Calculated properties

fluorite-structured CeO2(111) covered by Sb(0001) by r2SCAN+rVV10 -> equilibrium interface separation deq 2.27 Å
junction between PbHfO3 and CaxPb1−xSnO3 (x = 0.5), strained to Ca0.5Pb0.5SnO3 (001) by a dielectric-dependent hybrid+SOC -> valence band discontinuity ΔEv (positive if higher in PbHfO3) 0.019 eV, calculated Eg(PbHfO3) 3.087 eV, calculated Eg(Ca0.5Pb0.5SnO3) 3.340 eV
largely disordered AlZr on ZrO2, with 7 interfacial O atoms per nm² by r2SCAN (remark: a learned potential made the glass; this method failed its lab check) -> effective work function (EWF) 3.651 eV
NbSe2/1L-ZrNCl junction by r2SCAN+rVV10 with HSE06 band edges (remark: this method failed a lab check: a barrier's change between two contacts, against spectra) -> n-type SBH 1.125 eV, p-type SBH 1.756 eV